Calculated properties

According to r²SCAN, orthorhombic EuTa2WS6 [Amm2] (remark: the magnetic order is undecided) has a maximum local magnetic moment of 6.81 Bohr magnetons, a volume magnetization μ0M of 0.39 T and an energetic preference for ferromagnetism over the lowest-lying alternative ordering of 0.0 meV per magnetic atom.
According to r²SCAN, monoclinic AgAl2Si2As5 [C2] (temperature: 300, grain: 50) has a lattice contribution to the c-axis thermal conductivity at 300 K from Boltzmann transport theory at the r2SCAN level of 9.17 W/(m K) and a proportion of κ_lat remaining with grain-boundary scattering in 50 nm grains at 300 K (r²SCAN meta-GGA) of 30 %.
At the r2SCANh level, monoclinic Li2Zn4W4SiO16F6 [C2/m] shows a theoretical band gap of 4.4 eV.
At the r²SCAN level, monoclinic Be2BPN4 [Pc] (temperature: 300) shows a lattice contribution to the c-axis thermal conductivity at 300 K from Boltzmann transport theory at the r2SCAN level of 211.34 W/(m K).
According to HSEsol, monoclinic NaTiOF3 [P21/c] has a formation energy from the elements of -3.3 eV per atom.
According to r²SCAN, a (10-12)-oriented surface of trigonal ScTi2Ru3 [P-3m1] has a surface formation energy of 2.7 J/m2.
According to PBEsol, with the gap widened to HSE06's, Ag3GeF7 [Cm] has an electronic dielectric constant with a scissor shift to the HSE06 band gap of 2.9 and a static dielectric constant ε0 with a scissor correction to the HSE06 gap of 12.0.
At the r²SCAN level, a (001)-oriented surface of tetragonal Ca4Nd2Sn2CO [P4/mmm] shows a surface formation energy of 1.0 J/m2.
According to r2SCAN+rVV10, tetragonal MgCd4S5 [I-4] has a density ρ of 4.31 g/cm^3, a decomposition energy (negative if stable) of 13 meV atom⁻¹ and a cohesion energy of 3.20 eV per atom.
According to r²SCAN, rhombohedral Co4PtGa5 [R-3m] has a formation energy from the elements of -0.3 eV per atom.
According to r2SCAN+rVV10, orthorhombic ScAsSe3 [Pnma] (temperature: 300) has a maximum directional lattice thermal conductivity at 300 K from the Boltzmann transport equation with r2SCAN of 7.84 W/(m K), an isotropic average of the lattice thermal conductivity tensor at 300 K without isotopic disorder (phonon Boltzmann equation, r2SCAN meta-GGA) of 4.01 W/(m K), a proportion of heat-carrying phonon scattering due to four-phonon interactions in an r2SCAN BTE calculation at 300 K of 4.8 %, a phonon mean free path at 50% cumulative lattice thermal conductivity at 300 K (BTE, r2SCAN) of 43.2 nm, a lattice thermal conductivity along the a axis at 300 K from the Boltzmann transport equation with r2SCAN of 2.45 W/(m K) and a lattice thermal conductivity along the b axis at 300 K (BTE, r2SCAN) of 7.84 W/(m K).
At the r²SCAN level, orthorhombic Sn2S [Imma] shows a total magnetic moment per atom of 0.0 Bohr magnetons per atom.
According to r²SCAN, cubic Ho2ReH6 [Fm-3m] has a formation energy from the elements of -0.6 eV per atom.
According to r²SCAN, cubic Mg3TiO4 [Pm-3m] has a second-highest principal plasma energy divided by the highest of 0.06, a fraction of incident solar radiation absorbed by a flat surface of 68 %, a luminous transmittance in daylight (10 nm film) of 89 %, a LSPR quality factor −ε′/ε″ (λ = 633 nm) of 0.08, an optical reflectance for 633 nm light of 31 % and a mean interband contribution to Im ε between 800 and 2500 nm of 0.0.
At the r2SCAN with independent particles and G0W0's gap level, orthorhombic HgSO4 [Cmcm] shows an Abbe number (νd) of 47.4, a spread of the absorption onset energy E_onset between polarisations of 0.33 eV, a high-frequency dielectric constant ε∞ in the independent-particle approximation of 2.93, a photovoltaic efficiency limit for an absorber thickness of 500 nm of 0.0 % and an abs. coeff. (589 nm) of 0.00 per μm.
At the r2SCAN+rVV10 level, tetragonal TiCdAl38Sb40 [P-42m] shows an atomic volume of 29 Å3/atom.
At the r²SCAN level, monoclinic Cs2RbSrSiS4Br [P21/c] shows a total magnetic moment per atom of 0.0 Bohr magnetons per atom.
At the PBEsol level, Ba2Pd [P4/mmm] shows an atomic volume of 41 Å3/atom.
According to r²SCAN, orthorhombic Rb2HfTaON3 [Pbca] has a total magnetic moment per atom of 0.0 Bohr magnetons per atom.
According to r2SCAN+U, Na2MgMnF6 [Pna21] has an atomic volume of 12 Å3/atom.
At the HSE06 with spin-orbit coupling level, monoclinic CsBi(CO3)2 [P21] shows a Rashba character of the spin texture around the conduction band minimum in HSE06 of 13 %, a fraction of the CBM spin texture along a single axis (HSE06) of 100 %, a HSE06 overall share of conduction-band-edge spins along a single axis of 98 %, a valley splitting at the valence band maximum (HSE06) of 0.000 meV and an offset of the smallest direct gap above the band gap from the HSE06 hybrid functional with spin-orbit interaction of 0.13 eV.
When Al2TiO5 (Cmcm) is measured, the refractive index is 1.98 (orthorhombic, at 589 nm, least principal value). At the HSE06, of the electrons alone, at long wavelengths level, β-Al2TiO5 [Cmcm] shows a refractive index (RI) of 1.905 and a Δn of 0.090.
At the HSE06 level, monoclinic GaNbO4 [C2/m] shows a theoretical band gap of 5.2 eV.
In the lab, PbTe (Fm-3m) shows a shear modulus of 22 GPa (cubic, polycrystal, 293 K) and a Young's modulus of 54.1 GPa (rock salt, ultrasonic sound velocity). At the r2SCAN+rVV10 level, rock-salt PbTe [Fm-3m] shows a modulus of rigidity (G) of 28 GPa and a modulus of elasticity in tension of 69 GPa.